Computed values

When the (110) surface of BaSr2Zn [P4/mmm] (5.6 Å film) is calculated with DFT-r2SCAN, the work function Φ is 2.46 eV.

We ran OFR2 on In1 Np2 Pt2 [P4/mbm] and found that its net magnetization is 1.41 μ_B/atom.

We ran DFT-HSE06 on Al1 Lu1 Mg1 O4 [R3m] and found that its computed maximum bandgap in the neighbourhood of the Fermi energy is 5.527 eV and its computed energy separation between the highest filled and lowest empty states is 5.527 eV.

We ran DFT-PBEsol on the Al2 Cr1 (0 0 1) surface [I41/amd] (d_slab = 17.3 Å) and found that its density of states within about 0.2 eV of the Fermi energy is 0.645 states/eV per atom, its spin polarization near the Fermi level is 27.73 % and its largest single-site spin moment (m_max) is 2.823 μB.